Computed values

At the r2SCAN level, intermetallic MnNi$_{5}$ (P$\bar{6}$2m, hexagonal) (-0.75% biaxial strain in the (0001) plane) shows an average volume per atom of 11 Å³/atom. According to SevenNet-0 (machine-learned potential), barium iron fluoride (Ba$_{2}$FeF$_{6}$) (I4/mmm, tetragonal) has a Hill shear modulus of 14.53 GPa, a VRH-averaged elastic modulus E of 39.50 GPa, a C11 of 85.61 GPa, a C12 of 25.40 GPa, a C13 of 35.91 GPa and a C33 of 57.74 GPa. At the SevenNet-l3i5 (machine-learned potential) level, magnesium niobium oxide (MgNb$_{2}$O$_{6}$) (P$\bar{3}$1m, trigonal) shows a bulk modulus K of 115 GPa. At the r2SCAN level, Ag$_{3}$AsO$_{4}$ (P$\bar{4}$3n, cubic) shows an electronic density of states near the Fermi level (within about 0.4 eV) of 0.249 states/eV per atom.